Simulation summary

compound & system & method & Ru 4d component of the MO hosting the attached electron after geometry relaxation of the anion [%] & N 2p component of the MO hosting the attached electron after geometry relaxation of the anion [%] & Ru 5s component of the MO hosting the attached electron after geometry relaxation of the anion [%] & C 2p component of the MO hosting the attached electron after geometry relaxation of the anion [%] & √⟨r²⟩ of the excess-electron orbital at the anion's equilibrium structure [Å] \\
\hline
gaseous Ru(CO)(tBu-dad) & name: carbonyl(1,4-di-tert-butyl-1,4-diazabutadiene)ruthenium & ωB97M-V//ωB97X-D3(BJ) & 67 & 11 & 9 & 8 & 1.6 \\